Compound  Symmetry  System  Method  Remark  Result
amorphous In-Zn oxide (In:Zn = 5:1)  -  Zn atom (bonded to 4 O at 1.91 to 2.01 Å), defect-free, quenched sample 6  r²SCAN  such values missed their lab check; a learned potential made the glass  quadrupole coupling C_Q of ⁶⁷Zn 18.6 MHz; field-gradient asymmetry η 0.33
aqueous conversion of [Hg(C3H3O4)(H2O)4]⁺ (distorted trigonal bipyramidal, singlet, ligand bound by 1 carboxyl O, protonated at carboxyl O) to [Hg(C3H3O4)(H2O)5]⁺ (octahedral, singlet, ligand bound by 1 carboxyl O, protonated at carboxyl O)  -  balanced by liquid water; ligand, in any protonation state: malonate  PBE0-D3(BJ)/SMD//B3LYP-D4 with no outer waters  not checked against measurements  standard Gibbs energy change at 25 °C 5.8 kJ/mol
Si adatom on bare InP(110)  -  -  transition-state theory on rev-vdW-DF2 with r²SCAN+rVV10's prefactor  the same calculation in r2SCAN+rVV10 missed its lab check on barriers; a lower route may have been missed; the adatom is metastable, as it's lower once it enters or rearranges the surface  rate per path of hopping in the second easiest direction (25 °C) 220 s⁻¹; rate per path of hopping in the second easiest direction (100 °C) 29000 s⁻¹; rate per path of hopping in the second easiest direction (250 °C) 7.7e+06 s⁻¹; rate per path of hopping in the second easiest direction (400 °C) 1.7e+08 s⁻¹
P21/c monoclinic phase of Hf0.75Zr0.25O2 with Y dopants at 12.5% of cation sites and charge-neutralizing O vacancies at 3.12% of sites  -  stress-free, Hf21Zr7Y4O62 SQS supercell, one configuration  HSE  not checked against measurements  calculated band gap (counting any defect levels) 5.20 eV
clean 4H-SiC (11-20)  -  Br atom (bonded to Si of the surface) of reacted HBr (split into Br (on Si) and H (on C)), adsorption density 0.93 nm⁻²  HSE06 ΔSCF on r²SCAN+rVV10 geometries  its lab check passed, but had no case like this; other products may be lower  core-level Br 3d5/2 binding energy (from the vacuum level of the adsorbate-free surface, calibrated to one measured line) 74.13 eV
GaN  P63mc  interstitial Na at the perfect basal screw dislocation, Burgers vector 1/3⟨11-20⟩, line along ⟨11-20⟩, core structure: shuffle set, in the middle of a six-membered ring, one defect per 12.7 Å of line  HSE06 on r²SCAN geometries  the same calculation in r2SCAN missed its lab check in Si; the core shifts or is rebuilt, so it depends on the defects' spacing  binding energy to the dislocation (positive if they attract, charge +1) 0.63 eV
Si–N bond cleavage in Si(NHSiH3)(OH)2-NHSiH3 (a silicon nitride cluster model) by HF2⁻ with NH4⁺ in aqueous solution  -  associative mechanism, 3 additional explicit waters, preformed etchant complex at 1 mol/L  LC-ωPBE-D3(BJ)/SMD//B3LYP-D4  this method missed its lab check; the change with temperature is unreliable; ωB97M-V's Si-N barriers are far below those from measured etch rates  log10 of the Eyring rate per bond in s⁻¹ (80 °C, 1 mol/L of preassociated etchant) 3.4
lone Mg adatom at a square-microfaceted A step on Hf(0001)  -  -  r²SCAN+rVV10  this method missed its lab check on barriers; the program warned about an electronic state; the slab's magnetism may be an artefact  hopping barrier on the upper terrace 0.160 eV; Ehrlich-Schwoebel barrier by a hop (descent saddle less terrace saddle) 0.678 eV; Ehrlich-Schwoebel barrier by exchange (descent saddle less terrace saddle) 1.238 eV
HfO2 (hafnium oxide)  Pca21  magnesium on the hafnium site paired with scandium on the hafnium site, charge 0, spin 1/2, about C1 symmetry, nucleus: O with 3 Hf at 2.05 to 2.26 Å, 2.48 Å from the atom with the most spin  HSE  a lower, rearranged state exists; the electron may be partly the host's own  principal ¹⁷O hyperfine value (smallest in size) -1.96 MHz; principal ¹⁷O hyperfine value (middle in size) -2.41 MHz; principal ¹⁷O hyperfine value (largest in size) -67.9 MHz; core-polarization part of the isotropic ¹⁷O hyperfine coupling 18.6 MHz
H⁺-coupled one-electron reduction of aqueous [VO2F3]²⁻ to [VOF3(OH)]²⁻  -  -  ωB97M-V/SMD//B3LYP-D4 with no outer waters  this method missed its lab check; the method's mean absolute error on like measurements is 0.49 V  standard reduction potential vs SHE 0.93 V
antipolar Pbca HfO2 (001) slab in vacuum (6 cation layers)  -  Y in the cation layer nearest the surface, 2 Y-for-Hf substitution and 1 missing O per 52 Å² cell, nothing adsorbed, axes of the 10.0 × 5.2 × 5.0 Å cell  LDA on r²SCAN+rVV10 geometries  not checked against measurements  solution energy (taking up bixbyite Y2O3 and giving off monoclinic HfO2) -0.341 eV per Y; change on doping in the vacuum-level step (face near the dopants minus far face) -1.27 eV
wurtzite GaN with Zn on 8.33% of the cation sites and Ti on 8.33% of the cation sites  -  (0001) film at -2% biaxial strain, one quasi-random Ga40Zn4Ti4N48 cell, lowest unconstrained path found for polarization reversal in 48 formula units  GGA-PBEsol  not checked against measurements  switching barrier 108.4 meV per formula unit
zinc-blende GaAs  F-43m  Cu on Ga's site next to interstitial Li, in its lowest form at each charge  DD-r²SCAN  -  transition level above valence band (0/-1) 0.21 eV; pressure coefficient of the transition level's height above the valence band (0/-1) 0 meV/GPa; pressure coefficient of the transition level's depth below the conduction band (0/-1) 114 meV/GPa
tetragonal SrTiO3(001) (TiO2 termination), clean at the outset, after O→Cl exchange of 0.8 O per nm² with 2 Cl per O removed  -  1.21 nm² slab cell  r²SCAN+rVV10  -  number of broken back bonds in the cell 0
BN (boron nitride)  F-43m  carbon on the boron site paired with interstitial hydrogen, charge +1, spin 1/2, about C3v symmetry, nucleus: N with 1 H at 1.04 Å and 3 B at 1.53 Å, 2.31 Å from the atom with the most spin  HSE  -  principal ¹⁴N hyperfine value (smallest in size) 22.1 MHz; principal ¹⁴N hyperfine value (middle in size) 22.1 MHz; principal ¹⁴N hyperfine value (largest in size) 64.3 MHz; core-polarization part of the isotropic ¹⁴N hyperfine coupling -13.7 MHz
a-InGaZnO (In:Ga:Zn = 2:3:1)  -  O atom (bonded to 3 In and 1 Zn; 3.58 Å from the defect) at an O vacancy (charge +2; the missing O was bonded to 4 In; nearest metals In at 2.0 Å, In at 2.3 Å, In at 2.3 Å, In at 2.4 Å and Ga at 3.8 Å)  LAK on r²SCAN geometries  such values missed their lab check; a learned potential made the glass; includes a lasting rearrangement of the glass  quadrupole coupling C_Q of ¹⁷O 1.36 MHz